Cd2SeS (P3m1), (11-20) surface, ending in Cd2SeS over Cd2SeS, from the bulk band edges / r2SCAN+rVV10 / E$_{vac}$ − E$_{CBM}$ 4.80 eV
magnesium aluminum fluoride MgAlF$_{5}$ (Immm, No. 71), (010) surface, F-terminated, with MgAlF$_{3}$ beneath, from the bulk band edges / DFT (r2SCAN) / E$_{vac}$ − E$_{CBM}$ 2.00 eV
LuCu2O4 (I41/a), (110) surface, ending in O over Lu, from the bulk band edges / DFT (r2SCAN) / E$_{vac}$ − E$_{CBM}$ 5.23 eV
Na$_{2}$UO$_{2}$(BO$_{3}$) (Cmcm, No. 63), (110) surface, O-terminated, with U beneath, from the bulk band edges / r2SCAN+U / E$_{vac}$ − E$_{CBM}$ 2.36 eV
ordered Mg$_{0.25}$Cd$_{0.75}$O (210) surface (P$\bar{4}$3m, No. 215), terminated by Cd (out of MgCd), with O, a half layer of Cd and O beneath, from the bulk band edges / hybrid DFT (HSE06) / E$_{vac}$ − E$_{CBM}$ 4.21 eV
magnesium indium tantalum oxide Mg$_{2}$InTaO$_{6}$ (R3, No. 146), (11$\bar{2}$0) surface, O-terminated, with 2 O beneath, from the bulk band edges / hybrid DFT (HSE06) / E$_{vac}$ − E$_{CBM}$ 2.45 eV
lanthanum sulfate (001) surface (C2/c, No. 15), terminated by a half layer of O, with O beneath, from the bulk band edges / hybrid DFT (HSE06) / E$_{vac}$ − E$_{CBM}$ 1.10 eV
zirconium tin oxide Zr$_{3}$SnO$_{8}$ (I$\bar{4}$2m, No. 121), (001) surface, terminated by 2 O, with 2 Zr beneath, from the bulk band edges / DFT (r2SCAN) / E$_{vac}$ − E$_{CBM}$ 3.63 eV
AgCuCdSiSe$_{4}$ (103) surface (I$\bar{4}$, No. 82), Se-terminated, with Si beneath, from the bulk band edges / hybrid DFT (HSE06) / E$_{vac}$ − E$_{CBM}$ 4.47 eV
perovskite SrTaO2N (I4/mcm), (110) surface, ending in Sr2O2 over O, from the bulk band edges / hybrid DFT (HSE06) / E$_{vac}$ − E$_{CBM}$ 0.66 eV
magnesium beryllium tin phosphide MgBeSn$_{2}$P$_{4}$ (I$\bar{4}$, No. 82), (110) surface, P-terminated, with MgSn beneath, from the bulk band edges / DFT (r2SCAN) / E$_{vac}$ − E$_{CBM}$ 3.75 eV
thulium rhenium oxide Tm$_{6}$ReO$_{12}$ (R$\bar{3}$, No. 148), (0001) surface, terminated by 3 O, with 3 O and 3 Tm beneath, from the bulk band edges / DFT (r2SCAN) (remark: 4f levels left out) / E$_{vac}$ − E$_{CBM}$ 3.85 eV
BaAg$_{2}$SnTeSe$_{3}$ ($\bar{1}$11) surface (P1, No. 1), TeSe-terminated, with BaAg beneath, from the bulk band edges / hybrid DFT (HSE06) / E$_{vac}$ − E$_{CBM}$ 3.96 eV
PbCrO(BO$_{3}$) (Pnma, No. 62), (100) surface, terminated by O (out of 3 O), with B, 2 O (out of 3 O) and O beneath, from the bulk band edges / hybrid DFT (HSE06) / E$_{vac}$ − E$_{CBM}$ 3.54 eV
barium selenate (001) surface (Pnma, No. 62), O-terminated, with O and Ba beneath, from the bulk band edges / hybrid DFT (HSE06) / E$_{vac}$ − E$_{CBM}$ 2.34 eV
monoclinic silicon pyrophosphate (001) surface (P2$_{1}$/c, No. 14), O-terminated, with P beneath, from the bulk band edges / hybrid DFT (HSE06) / E$_{vac}$ − E$_{CBM}$ 3.83 eV
Ag2Ga2Se3S (C2), (110) surface, ending in Ag over Se, from the bulk band edges / hybrid DFT (HSE06) / E$_{vac}$ − E$_{CBM}$ 4.21 eV
sodium manganese oxide Na$_{6}$MnO$_{4}$ (P6$_{3}$mc, No. 186), (10$\bar{1}$0) surface, Na-terminated, with 2 Na beneath, from the bulk band edges / hybrid DFT (HSE06) / E$_{vac}$ − E$_{CBM}$ 0.27 eV
lead zirconium oxide PbZrO$_{4}$ (I4$_{1}$/a, No. 88), (112) surface, terminated by 2 O, with O beneath, from the bulk band edges / DFT (r2SCAN) / E$_{vac}$ − E$_{CBM}$ 5.31 eV
YAg$_{3}$P$_{2}$S$_{8}$ (001) surface (C2/c, No. 15), P-terminated, with 2 S and S beneath, from the bulk band edges / DFT (r2SCAN) / E$_{vac}$ − E$_{CBM}$ 3.32 eV
sodium lithium beryllium fluoride Na$_{2}$LiBe$_{2}$F$_{7}$ (P$\bar{4}$2$_{1}$m, No. 113), (100) surface, LiF-terminated, with F beneath, from the bulk band edges / DFT (r2SCAN) / E$_{vac}$ − E$_{CBM}$ 1.02 eV
strontium gold oxide SrAu$_{2}$O$_{4}$ (I4$_{1}$/a, No. 88), (101) surface, terminated by a half layer of Au, with Sr beneath, from the bulk band edges / DFT (r2SCAN) / E$_{vac}$ − E$_{CBM}$ 3.35 eV
yttrium nickel aluminum oxide Y$_{2}$NiAlO$_{6}$ (P2$_{1}$/c, No. 14), (010) surface, O-terminated, with O and Y beneath, from the bulk band edges / hybrid DFT (HSE06) / E$_{vac}$ − E$_{CBM}$ 4.85 eV
antifluorite magnesium germanide (331) surface, Mg-terminated, with Ge beneath, from the bulk band edges / DFT (r2SCAN) / E$_{vac}$ − E$_{CBM}$ 3.34 eV